Simulation summary

BaRa2In3Si3H3 [R3, No. 146] by r2SCAN -> θD from the mean sound velocity 270.7 K
SO2Cl2 [Fdd2, No. 43], at 2 GPa by r2SCAN+D3(BJ) (remark: doubtful: it relaxed to a cell whose proportions differ from the given one's by over 8%) -> electron effective mass 1.70 m_0
HfPdBi [P-62m, No. 189] by PET-OMat-S (machine-learned potential) (remark: without LO-TO splitting) -> ω_max(Γ) 169 cm⁻¹
Xe [Im-3m] by HSE06+D3 -> electron effective mass 0.45 m_0
C18H4Br4N4S4 [P-1, No. 2], at 2 GPa by r2SCAN+D3(BJ) (remark: doubtful: the cell isn't fully relaxed) -> mean atomic volume 13 A^3/atom
KGaTe2 [Cccm] by PBEsol -> electron effective mass 0.76 m_0
Sc5AuAg4 [P4/mmm] by HSE06 -> bulk modulus B 88 GPa
MgZn2Te3 [Cm, No. 8] by LDA (remark: doubtful: it includes the strain energy of another functional's geometry) -> relative energy vs. Cc ordering 6.466 meV/atom
Y3PbC [Pm-3m, No. 221], -0.8% biaxial strain in the (110) plane by PBEsol -> mean atomic volume 23 A^3/atom
A15 W by HSE06 -> density of states within about 0.2 eV of the Fermi energy 0.216 states/eV per atom
Sn4STe3 [R3m, No. 160], on the lattice of Ge4STe3 by r2SCAN -> calculated Eg 0.0 eV
ZnGa2S2TeSe [P1, No. 1], +1.6% uniaxial strain along [001], other dimensions held by RS-DDH -> strong optical absorption onset E_onset at 10 μm⁻¹ 3.131 eV, spectral reflectance at 589 nm 22.31 %, RI at 589 nm 2.791, extinction coefficient κ (λ = 589 nm) 0.000, RI at 193 nm 2.451, extinction coefficient κ (λ = 193 nm) 2.080